Calculated properties

Crystal & Symmetry & System & Functional & Remark & Result \\
\hline
CsCl-type VRu & - & Ge$_{V}$ center, 1 in 16 & r2SCAN+D3(BJ)-ATM & doubtful & density of states N(E) averaged over approximately E$_F$ ± 0.4 eV 0.910 states/eV per atom; degree of spin polarisation around E$_F$ 54.38 %; net spin magnetisation per cell 9.965 Bohr magnetons; largest local magnetic moment (spin contribution) 1.078 Bohr magnetons \\
NbSnS$_2$Se$_2$ & P-3m1, No. 164 & neutral S$_{Se}$ center, 24-atom cell & r2SCAN+D3(BJ) & - & density of states N(E) averaged over approximately E$_F$ ± 0.4 eV 0.303 states/eV per atom \\
TiCoSi & P4/nmm, No. 129 & neutral v$_{Ti}$ center, 24-atom cell & DFT (LDA) & doubtful: the average over energy may be far from the value at the Fermi level itself, and can even change the other way & density of states N(E) averaged over approximately E$_F$ ± 0.4 eV 0.804 states/eV per atom \\
Zr$_4$NiCu & P4/mcc, No. 124 & - & BEEF-vdW & - & density of states N(E) averaged over approximately E$_F$ ± 0.4 eV 1.203 states/eV per atom \\
ThSi2-type yttrium disilicide & I4$_1$/amd, No. 141 & Ag$_{Si}$ center, 5% Ag & DFT (r2SCAN) & - & density of states N(E) averaged over approximately E$_F$ ± 0.4 eV 0.391 states/eV per atom \\
Ti$_3$IrO & I4/mcm, No. 140 & neutral H$_{i}$ center, 30-atom cell & DFT (r2SCAN) & - & density of states N(E) averaged over approximately E$_F$ ± 0.4 eV 0.752 states/eV per atom \\
PdPt$_9$Al$_6$ & Pm, No. 6 & far pair & r2SCAN+SOC & - & density of states N(E) averaged over approximately E$_F$ ± 0.4 eV 0.284 states/eV per atom \\
Ti$_3$VPdSi$_3$ & Pm, No. 6 & neutral vanadium antisite on the Pd site, 32-atom cell & DFT (LDA) & - & density of states N(E) averaged over approximately E$_F$ ± 0.4 eV 0.817 states/eV per atom \\